In the lab, CuGaSe2 (I-42d) shows a formation enthalpy of -316.6 kJ/mol. rSCAN gives chalcopyrite copper gallium selenide (I-42d) (remark: doubtful: it includes the strain energy of another functional's geometry) an E_f of -0.57 eV atom⁻¹. LDA predicts that orthorhombic CoCuAl2 (Pmn2_1) (remark: doubtful: it includes the strain energy of another functional's geometry) has an E_f of -0.35 eV atom⁻¹. r²SCAN+rVV10 predicts that tetragonal KLaTi2O6 (I-42m) has an E_f of -3.38 eV atom⁻¹. PBE gives monoclinic LaTi3Si4 (Pm) an E_f of -0.53 eV atom⁻¹. revPBE gives orthorhombic Ru6Ga5Al (Pmmm) (remark: doubtful: it includes the strain energy of another functional's geometry) an E_f of -0.34 eV atom⁻¹. PET-MAD-S 1.6 (machine-learned potential) predicts that orthorhombic Cd3F2Br2Cl2 (Fmmm) has an E_f of -1.52 eV atom⁻¹. PBEsol predicts that monoclinic MgZnCd4Te6 (Cm) has an E_f of -0.45 eV atom⁻¹. PBEsol predicts that rhombohedral Ge4TeSe3 (R3m) (remark: doubtful: it includes the strain energy of another functional's geometry) has an E_f of -0.17 eV atom⁻¹. PBEsol predicts that orthorhombic zinc germanium nitride (Pna2_1) (remark: doubtful: it includes the strain energy of another functional's geometry) has an E_f of -0.30 eV atom⁻¹. PET-MAD-S 1.6 (machine-learned potential) predicts that TiMoW2Ge8 (Pm) has an E_f of -0.09 eV atom⁻¹. rev-vdW-DF2 predicts that hexagonal InGa2N3 (P6_3/mcm) has an E_f of 0.04 eV atom⁻¹. PET-OMAD-S (machine-learned potential) predicts that ZrMoN2 (P-6m2) has an E_f of -1.12 eV atom⁻¹. PBE gives MnPdNiAl (P4mm) an E_f of -0.43 eV atom⁻¹. r²SCAN+rVV10 gives Pb2ZrTiO6 (R3m) an E_f of -2.68 eV atom⁻¹. PBE predicts that TiNbSi2 (Immm) has an E_f of -0.46 eV atom⁻¹. PBEsol gives monoclinic Cd6S5Se (Cm) an E_f of -0.61 eV atom⁻¹.